Relaxed structures from a DFT study of Cd on Ga's site at the Ga core of the 90° Shockley partial in GaSb (F-43m)

They can include metastable forms and reference structures, such as a clean host or a free molecule. Learned potentials proposed many of the starting structures, and made any amorphous part.

The defect in the dipole's cell (CdGa287Sb288, charge -1), relaxed in r2SCAN:
576
Lattice="21.2393 -21.3152 0.0118 23.7565 21.3152 -0.032 0 0 17.3492" pbc="T T T"
Sb 22.124 -18.209 0.012
Ga 24.601 -17.311 0.01
Sb 24.492 -14.655 0.007
Sb 16.977 -14.635 0.01
Ga 19.489 -13.747 0.013
Ga 26.96 -13.723 0.001
Sb 11.883 -11.095 0.021
Sb 19.445 -11.087 0.01
Sb 26.922 -11.08 -0.001
Ga 21.954 -10.203 0.005
Sb 29.427 -7.566 -0.005
Sb 21.982 -7.544 0.009
Ga 24.489 -6.655 0.002
Ga 31.917 -6.701 0.016
Ga 9.291 -6.632 0.014
Sb 24.61 -3.994 0.004
Sb 31.966 -4.05 0.016
Ga 4.142 -3.105 0.015
Ga 27.119 -3.099 -0.005
Sb 20.009 -0.463 0.013
Ga 1.232 0.448 0.033
Sb 22.855 3.101 -0.002
Sb 38.352 3.066 0.005
Sb 15.513 3.262 -0.012
Ga 25.375 4.008 -0.004
Ga 40.85 4.022 -0.011
Ga 17.997 4.061 0.001
Sb 33.098 6.604 0.023
Sb 18.067 6.693 0.003
Sb 25.497 6.665 -0.002
Ga 28.017 7.545 0.001
Ga 35.629 7.527 -0.007
Ga 20.55 7.569 -0.004
Sb 20.573 10.214 0
Sb 28.056 10.207 -0.003
Ga 15.607 11.046 0.025
Ga 23.059 11.11 -0.009
Ga 30.572 11.091 0.01
Sb 23.02 13.765 -0.011
Sb 30.543 13.759 -0.008
Ga 18.052 14.575 -0.015
Ga 25.512 14.657 -0.013
Sb 25.403 17.314 -0.021
Ga 20.401 18.184 -0.017
Sb 3.773 -0.449 0.096
Ga 8.612 0.423 0.074
Ga 33.072 3.912 0.069
Sb 15.582 13.683 0.067
Ga 34.465 -3.26 0.188
Ga 14.992 0.708 0.365
Sb 34.985 -0.681 0.693
Ga 12.693 0.643 1.337
Sb 37.623 -0.654 1.918
Sb 13.074 -3.911 1.982
Sb 11.886 3.136 2.024
Sb 30.628 -11.103 2.143
Ga 13.121 -6.565 2.088
Cd 15.742 -3.054 2.133
Sb 31.103 -0.496 2.122
Ga 26.273 0.456 2.094
Ga 42.514 0.474 2.139
Ga 7.038 4.048 2.12
Ga 14.289 4.149 2.137
Ga 9.422 7.584 2.095
Sb 21.649 17.289 2.149
Ga 24.117 18.194 2.147
Sb 18.391 -18.191 2.178
Ga 20.883 -17.294 2.181
Sb 20.757 -14.643 2.176
Sb 28.194 -14.628 2.152
Ga 15.66 -13.786 2.179
Ga 23.25 -13.755 2.172
Sb 15.654 -11.099 2.17
Sb 23.202 -11.1 2.17
Ga 33.125 -10.286 2.158
Ga 10.603 -10.184 2.193
Ga 18.178 -10.191 2.18
Ga 25.692 -10.204 2.171
Sb 33.113 -7.66 2.164
Sb 25.715 -7.552 2.169
Sb 10.603 -7.501 2.18
Sb 18.202 -7.521 2.186
Ga 20.732 -6.65 2.177
Ga 28.208 -6.674 2.161
Sb 5.446 -3.969 2.194
Sb 20.851 -3.988 2.184
Sb 28.304 -4.017 2.163
Ga 38.003 -3.268 2.167
Ga 30.797 -3.154 2.187
Ga 23.378 -3.097 2.168
Ga 7.955 -3.029 2.227
Sb 16.468 -0.357 2.245
Sb 23.725 -0.447 2.151
Ga 5.09 0.453 2.247
Ga 18.918 0.5 2.207
Sb 4.6 3.097 2.168
Sb 19.172 3.139 2.174
Sb 26.632 3.102 2.152
Ga 36.936 3.865 2.167
Ga 21.66 4.022 2.17
Ga 29.2 3.963 2.16
Sb 29.289 6.636 2.162
Sb 36.887 6.573 2.155
Sb 21.771 6.672 2.167
Sb 14.351 6.76 2.168
Ga 31.832 7.495 2.205
Ga 16.846 7.56 2.174
Ga 24.266 7.57 2.166
Sb 16.853 10.193 2.188
Sb 24.305 10.227 2.165
Sb 31.853 10.184 2.178
Ga 19.328 11.088 2.17
Ga 26.808 11.118 2.164
Sb 19.288 13.734 2.169
Sb 26.784 13.78 2.16
Ga 21.761 14.636 2.16
Ga 29.292 14.682 2.166
Sb 23.775 20.853 2.158
Ga 35.587 -6.815 2.276
Sb 34.289 3.012 2.291
Sb 35.561 -4.184 2.375
Sb 7.679 -0.363 2.41
Ga 33.549 0.447 2.61
Sb 12.704 -0.404 3.866
Ga 12.043 -2.996 4.22
Sb 41.228 -0.463 4.244
Ga 29.87 0.449 4.243
Ga 38.654 0.454 4.201
Ga 10.682 4.099 4.217
Sb 10.659 6.729 4.249
Sb 22.133 -18.205 4.348
Ga 24.609 -17.307 4.349
Sb 24.485 -14.658 4.341
Sb 16.973 -14.649 4.341
Ga 19.487 -13.759 4.341
Ga 26.964 -13.771 4.334
Sb 19.448 -11.1 4.339
Sb 26.909 -11.124 4.334
Ga 29.39 -10.255 4.318
Ga 21.956 -10.213 4.339
Ga 14.396 -10.141 4.326
Sb 21.987 -7.555 4.336
Sb 29.381 -7.622 4.329
Sb 14.414 -7.45 4.291
Ga 31.88 -6.848 4.333
Ga 24.489 -6.657 4.335
Sb 31.882 -4.231 4.329
Sb 24.609 -4 4.329
Ga 27.111 -3.109 4.326
Sb 3.76 -0.459 4.35
Sb 27.383 -0.454 4.303
Ga 1.253 0.457 4.326
Sb 15.433 3.126 4.293
Sb 22.87 3.103 4.334
Sb 38.321 3.098 4.319
Sb 8.214 3.219 4.322
Ga 17.924 3.991 4.336
Ga 25.392 4.004 4.325
Ga 40.846 4.008 4.306
Sb 18.036 6.644 4.344
Sb 25.514 6.67 4.328
Ga 20.524 7.535 4.335
Ga 35.631 7.512 4.336
Ga 13.128 7.603 4.335
Ga 28.035 7.56 4.327
Sb 13.117 10.225 4.34
Sb 20.559 10.187 4.334
Sb 28.083 10.233 4.328
Ga 23.044 11.094 4.334
Ga 30.606 11.141 4.337
Sb 23.008 13.75 4.33
Sb 30.612 13.829 4.329
Ga 18.052 14.597 4.347
Ga 25.498 14.642 4.326
Sb 25.38 17.297 4.318
Ga 20.408 18.201 4.313
Sb 11.884 -11.105 4.352
Ga 16.975 -6.591 4.379
Ga 9.379 -6.503 4.357
Sb 39.216 -4.07 4.361
Sb 17.076 -3.945 4.411
Sb 9.381 -3.793 4.373
Ga 4.108 -3.119 4.351
Ga 19.616 -3.097 4.372
Sb 19.994 -0.442 4.417
Ga 22.536 0.449 4.363
Ga 15.188 0.455 4.375
Sb 30.433 3.064 4.357
Sb 33.092 6.593 4.406
Ga 15.618 11.032 4.366
Sb 15.602 13.659 4.406
Ga 34.291 -3.287 4.54
Ga 33.055 3.899 4.467
Ga 8.807 0.65 4.684
Sb 33.803 -0.694 5.064
Ga 11.099 0.634 5.675
Sb 31.153 -0.668 6.262
Sb 37.666 -0.502 6.433
Ga 42.494 0.457 6.418
Sb 11.826 3.132 6.367
Ga 9.432 7.569 6.438
Sb 18.364 -18.204 6.512
Ga 20.863 -17.309 6.515
Sb 20.744 -14.654 6.514
Sb 28.193 -14.619 6.518
Ga 23.241 -13.769 6.513
Ga 15.707 -13.738 6.508
Sb 15.677 -11.069 6.49
Sb 23.192 -11.113 6.51
Sb 30.633 -11.108 6.485
Ga 33.116 -10.251 6.52
Ga 10.625 -10.164 6.52
Ga 18.206 -10.209 6.517
Ga 25.682 -10.222 6.5
Sb 18.24 -7.557 6.511
Sb 25.698 -7.572 6.504
Sb 33.108 -7.625 6.529
Sb 10.636 -7.47 6.52
Ga 20.757 -6.657 6.508
Ga 28.19 -6.712 6.5
Ga 13.175 -6.548 6.484
Sb 28.255 -4.068 6.502
Sb 5.412 -4.007 6.514
Sb 20.902 -3.999 6.508
Sb 13.229 -3.859 6.47
Ga 30.743 -3.269 6.477
Ga 37.961 -3.167 6.508
Ga 7.902 -3.058 6.51
Ga 23.42 -3.103 6.511
Sb 23.758 -0.453 6.518
Ga 26.262 0.477 6.496
Sb 4.601 3.111 6.508
Sb 19.125 3.089 6.506
Sb 26.619 3.121 6.504
Ga 14.303 4.024 6.471
Ga 21.633 3.985 6.497
Ga 29.167 4.007 6.497
Ga 37.042 3.991 6.526
Ga 7.049 4.061 6.517
Sb 21.755 6.647 6.502
Sb 14.326 6.669 6.49
Sb 29.281 6.67 6.506
Sb 36.953 6.658 6.501
Ga 16.816 7.528 6.512
Ga 24.256 7.545 6.497
Ga 31.818 7.547 6.541
Sb 16.841 10.17 6.534
Sb 24.297 10.205 6.499
Sb 31.861 10.226 6.515
Ga 19.323 11.06 6.503
Ga 26.801 11.094 6.497
Sb 19.297 13.705 6.5
Sb 26.769 13.756 6.493
Ga 21.76 14.644 6.496
Ga 29.274 14.649 6.492
Sb 21.653 17.302 6.488
Ga 24.124 18.206 6.487
Sb 23.802 20.868 6.461
Ga 35.595 -6.802 6.579
Sb 35.567 -4.172 6.647
Ga 15.846 -3.025 6.565
Sb 7.341 -0.437 6.607
Ga 4.863 0.45 6.555
Ga 18.679 0.444 6.576
Sb 34.521 3.064 6.636
Sb 16.078 -0.354 6.729
Ga 35.239 0.492 6.944
Sb 11.079 -0.415 8.194
Ga 11.719 -3.011 8.539
Ga 30.138 0.452 8.545
Sb 14.449 -7.513 8.634
Sb 27.556 -0.457 8.597
Sb 41.386 -0.466 8.625
Ga 38.904 0.438 8.553
Sb 30.474 3.094 8.637
Ga 10.693 4.078 8.555
Sb 10.65 6.708 8.607
Sb 22.125 -18.211 8.684
Ga 24.601 -17.312 8.684
Sb 24.493 -14.656 8.68
Sb 16.977 -14.637 8.683
Ga 19.492 -13.758 8.69
Ga 26.96 -13.724 8.674
Sb 11.885 -11.093 8.694
Sb 19.453 -11.101 8.688
Sb 26.923 -11.082 8.672
Ga 14.411 -10.189 8.665
Ga 21.959 -10.209 8.681
Ga 29.414 -10.212 8.653
Sb 29.429 -7.567 8.668
Sb 21.99 -7.549 8.682
Ga 24.497 -6.659 8.679
Ga 31.917 -6.699 8.689
Ga 9.306 -6.619 8.689
Ga 16.992 -6.648 8.673
Sb 39.204 -4.1 8.653
Sb 9.213 -3.956 8.688
Sb 17.112 -3.987 8.688
Sb 24.625 -3.998 8.682
Sb 31.968 -4.049 8.688
Ga 4.139 -3.105 8.695
Ga 19.663 -3.112 8.675
Ga 27.131 -3.099 8.672
Sb 20.012 -0.462 8.676
Ga 1.232 0.447 8.707
Ga 8.608 0.423 8.748
Ga 22.524 0.453 8.659
Sb 8.274 3.103 8.657
Sb 22.853 3.102 8.672
Sb 38.352 3.065 8.679
Sb 15.516 3.234 8.674
Ga 33.074 3.913 8.744
Ga 25.376 4.009 8.671
Ga 40.85 4.02 8.663
Ga 17.995 4.051 8.674
Sb 33.1 6.607 8.698
Sb 18.065 6.686 8.68
Sb 25.498 6.667 8.673
Ga 28.02 7.548 8.677
Ga 35.631 7.528 8.668
Ga 13.129 7.563 8.653
Ga 20.548 7.563 8.672
Sb 13.121 10.188 8.66
Sb 20.571 10.21 8.676
Sb 28.062 10.212 8.673
Ga 15.606 11.048 8.701
Ga 23.057 11.107 8.667
Ga 30.58 11.099 8.686
Sb 15.581 13.684 8.742
Sb 23.019 13.763 8.665
Sb 30.555 13.768 8.669
Ga 18.051 14.575 8.659
Ga 25.51 14.656 8.663
Sb 25.401 17.313 8.657
Ga 20.398 18.184 8.656
Sb 3.774 -0.449 8.77
Ga 34.467 -3.26 8.861
Ga 14.96 0.668 9.003
Sb 34.986 -0.681 9.368
Ga 12.672 0.653 10.009
Sb 37.624 -0.654 10.593
Sb 13.231 -3.86 10.674
Sb 11.882 3.145 10.696
Sb 20.761 -14.653 10.85
Sb 28.192 -14.627 10.826
Ga 23.252 -13.76 10.847
Sb 15.655 -11.105 10.845
Sb 23.208 -11.105 10.844
Sb 30.627 -11.103 10.818
Ga 33.122 -10.281 10.834
Ga 25.696 -10.208 10.845
Sb 33.111 -7.656 10.839
Sb 25.721 -7.556 10.844
Ga 28.214 -6.676 10.836
Ga 13.182 -6.547 10.767
Sb 28.315 -4.019 10.837
Ga 38.003 -3.268 10.842
Ga 15.866 -3.051 10.818
Ga 23.399 -3.097 10.843
Sb 31.107 -0.496 10.797
Sb 23.731 -0.445 10.826
Ga 26.28 0.459 10.768
Ga 42.513 0.473 10.813
Sb 4.599 3.097 10.842
Sb 19.147 3.099 10.847
Sb 26.636 3.106 10.827
Ga 36.937 3.863 10.841
Ga 7.036 4.049 10.794
Ga 21.642 3.997 10.844
Ga 29.206 3.969 10.835
Ga 14.291 4.143 10.81
Sb 29.296 6.643 10.836
Sb 36.888 6.572 10.83
Sb 21.761 6.654 10.841
Sb 14.35 6.755 10.843
Ga 9.42 7.584 10.77
Ga 16.845 7.558 10.849
Ga 24.258 7.56 10.841
Sb 24.301 10.22 10.839
Ga 19.326 11.086 10.845
Ga 26.806 11.116 10.839
Sb 19.286 13.733 10.843
Sb 26.785 13.778 10.834
Ga 21.759 14.635 10.834
Ga 29.294 14.682 10.84
Sb 21.644 17.288 10.823
Ga 24.111 18.194 10.82
Sb 23.774 20.853 10.832
Sb 18.391 -18.192 10.852
Ga 20.885 -17.301 10.855
Ga 15.662 -13.792 10.853
Ga 10.626 -10.158 10.867
Ga 18.183 -10.211 10.854
Sb 10.638 -7.462 10.854
Sb 18.216 -7.54 10.861
Ga 20.744 -6.66 10.852
Sb 5.454 -3.968 10.868
Sb 20.873 -3.996 10.859
Ga 30.805 -3.154 10.862
Ga 7.967 -3.026 10.902
Sb 16.412 -0.432 10.919
Ga 18.905 0.44 10.878
Ga 5.089 0.453 10.922
Ga 31.841 7.508 10.88
Sb 16.851 10.192 10.863
Sb 31.87 10.202 10.852
Ga 35.586 -6.813 10.95
Sb 35.56 -4.183 11.05
Sb 34.29 3.012 10.966
Sb 7.68 -0.361 11.086
Ga 33.551 0.447 11.285
Sb 12.678 -0.386 12.545
Ga 12.093 -2.983 12.907
Sb 41.228 -0.463 12.919
Ga 29.874 0.45 12.917
Ga 38.654 0.453 12.876
Ga 10.679 4.099 12.896
Sb 10.658 6.73 12.923
Sb 22.133 -18.207 13.024
Ga 24.609 -17.308 13.024
Sb 16.974 -14.652 13.016
Sb 24.486 -14.659 13.017
Ga 19.491 -13.772 13.013
Ga 26.964 -13.771 13.011
Sb 11.885 -11.104 13.029
Sb 19.457 -11.116 13.008
Sb 26.91 -11.125 13.01
Ga 29.391 -10.256 12.994
Ga 14.399 -10.154 13.004
Ga 21.962 -10.219 13.012
Sb 21.995 -7.56 13.012
Sb 29.383 -7.623 13.005
Sb 14.414 -7.462 12.979
Ga 31.88 -6.847 13.009
Ga 24.496 -6.661 13.008
Ga 16.966 -6.609 13.027
Ga 9.39 -6.498 13.033
Sb 31.884 -4.231 13.007
Sb 39.214 -4.07 13.036
Sb 24.625 -4.004 13.001
Sb 17.05 -3.936 13.024
Sb 9.412 -3.789 13.033
Ga 4.101 -3.119 13.017
Ga 19.626 -3.09 13.024
Ga 27.124 -3.109 12.999
Sb 3.758 -0.459 13.024
Sb 27.388 -0.453 12.978
Ga 22.539 0.45 13.035
Ga 1.252 0.457 13.001
Sb 15.438 3.096 12.952
Sb 22.867 3.102 13.009
Sb 30.436 3.065 13.032
Sb 38.321 3.097 12.994
Sb 8.21 3.222 12.997
Ga 17.923 3.98 13.011
Ga 25.392 4.005 12.999
Ga 40.846 4.005 12.981
Sb 18.034 6.636 13.015
Sb 25.514 6.67 13.002
Ga 20.521 7.53 13.008
Ga 35.631 7.512 13.009
Ga 13.126 7.606 13.006
Ga 28.036 7.562 13
Sb 13.115 10.228 13.012
Sb 20.557 10.183 13.007
Sb 28.087 10.235 13.001
Ga 15.617 11.033 13.04
Ga 23.041 11.091 13.008
Ga 30.61 11.145 13.011
Sb 23.006 13.747 13.003
Sb 30.62 13.833 13.001
Ga 18.051 14.598 13.021
Ga 25.496 14.64 12.998
Sb 25.375 17.296 12.987
Ga 20.406 18.201 12.988
Sb 19.991 -0.441 13.101
Ga 15.165 0.42 13.078
Ga 33.057 3.9 13.141
Sb 33.094 6.595 13.08
Sb 15.601 13.66 13.081
Ga 34.292 -3.287 13.217
Ga 8.798 0.653 13.363
Sb 33.805 -0.694 13.74
Ga 11.081 0.636 14.373
Sb 31.154 -0.667 14.937
Sb 11.824 3.132 15.045
Sb 37.667 -0.502 15.109
Ga 42.494 0.457 15.093
Ga 14.303 4.017 15.128
Ga 9.433 7.568 15.114
Sb 23.801 20.868 15.137
Sb 18.363 -18.204 15.187
Ga 20.863 -17.309 15.191
Sb 20.744 -14.654 15.192
Sb 28.192 -14.618 15.195
Ga 23.24 -13.769 15.189
Ga 15.707 -13.739 15.184
Sb 15.678 -11.071 15.169
Sb 23.192 -11.113 15.187
Sb 30.633 -11.109 15.161
Ga 33.117 -10.251 15.195
Ga 10.625 -10.165 15.198
Ga 18.207 -10.213 15.17
Ga 25.682 -10.222 15.176
Sb 18.241 -7.561 15.164
Sb 25.698 -7.572 15.182
Sb 33.108 -7.625 15.205
Sb 10.636 -7.471 15.197
Ga 20.757 -6.657 15.177
Ga 28.19 -6.712 15.175
Ga 13.174 -6.547 15.172
Sb 28.256 -4.068 15.179
Sb 5.405 -4.008 15.173
Sb 20.903 -3.999 15.168
Sb 13.221 -3.858 15.167
Ga 30.743 -3.268 15.154
Ga 37.961 -3.167 15.185
Ga 7.894 -3.057 15.163
Ga 23.421 -3.103 15.167
Ga 15.841 -3.025 15.224
Sb 23.757 -0.453 15.191
Ga 4.86 0.45 15.23
Ga 26.26 0.477 15.168
Sb 4.6 3.111 15.183
Sb 19.125 3.087 15.184
Sb 26.618 3.121 15.178
Ga 21.633 3.984 15.175
Ga 29.167 4.006 15.17
Ga 37.042 3.991 15.201
Ga 7.049 4.062 15.194
Sb 21.755 6.646 15.176
Sb 14.327 6.664 15.152
Sb 29.28 6.669 15.179
Sb 36.953 6.658 15.176
Ga 16.816 7.527 15.183
Ga 24.256 7.544 15.171
Ga 31.817 7.546 15.215
Sb 16.841 10.169 15.205
Sb 24.296 10.204 15.172
Sb 31.86 10.226 15.189
Ga 19.323 11.059 15.176
Ga 26.8 11.094 15.17
Sb 19.296 13.705 15.174
Sb 26.768 13.755 15.164
Ga 21.76 14.643 15.17
Ga 29.273 14.649 15.162
Sb 21.653 17.302 15.161
Ga 24.124 18.206 15.16
Ga 35.595 -6.802 15.255
Sb 35.567 -4.172 15.324
Sb 7.337 -0.436 15.285
Ga 18.676 0.442 15.266
Sb 34.521 3.064 15.31
Sb 16.077 -0.355 15.426
Ga 35.239 0.492 15.619
Sb 11.08 -0.424 16.882
Ga 11.649 -3.037 17.218
Ga 38.904 0.439 17.229
Ga 30.134 0.451 17.219
Ga 10.696 4.077 17.236
Ga 14.408 -10.179 17.342
Ga 29.413 -10.212 17.328
Sb 14.45 -7.505 17.319
Ga 17.004 -6.64 17.32
Sb 39.206 -4.1 17.328
Sb 9.159 -3.97 17.342
Sb 17.139 -4.009 17.292
Ga 19.653 -3.12 17.327
Sb 27.55 -0.457 17.271
Sb 41.386 -0.466 17.3
Ga 22.516 0.451 17.332
Sb 8.275 3.102 17.331
Sb 30.471 3.092 17.311
Sb 10.652 6.706 17.282
Ga 13.133 7.556 17.322
Sb 13.124 10.184 17.331
